Calculated properties

r2SCAN predicts that an O atom (bonded to 1 In, 1 Ga and 1 Zn; 3.56 Å from the defect) at an O vacancy holding one H (charge +1; as H on metal; the missing O was bonded to 1 Ga and 2 Zn; nearest metals Ga at 1.7 Å, Zn at 2.0 Å, Ga at 3.0 Å, Zn at 3.1 Å and Ga at 3.7 Å) in a-InGaZnO4 (low density, 5.53 g/cc) (remark: not checked against measurements; a learned potential made the glass; without the cell's charged background, about 0.2 eV higher per unit of positive charge; with the core hole its sign may differ) has an initial-state chemical shift of the O 1s binding energy from its mean in the defect-free film of -0.32 eV and an initial-state contribution to the O 1s binding energy shift, referenced to the same atom with no defect present of 0.22 eV.